First-principles data

Q: What does DFT-r2SCAN give for Ag6CdGa [P4/mmm]?
A: The formation energy is -0.02 eV per atom.

Q: What does rev-vdW-DF2 give for PtS<sub>4</sub>Zr [P2/m] (biaxially strained by -1% in the (100) plane)?
A: The electron effective mass is 0.42 electron masses.

Q: What does r2SCAN-L give for C<sub>2</sub>H<sub>2</sub>N<sub>2</sub>S [Pnma]?
A: The computed smallest direct gap is 2.262 eV.

Q: What does r2SCAN+D3(BJ) give for S<sub>3</sub>Se<sub>3</sub>Sn<sub>2</sub>Zr [Cm]?
A: The density is 4.948 g/cm³, the mean distance to the nearest neighbour is 2.612 Å, the lattice constant a is 13.86 Å, the lattice constant b is 3.734 Å, the lattice constant c is 8.897 Å and the β of the conventional cell is 105.4 °.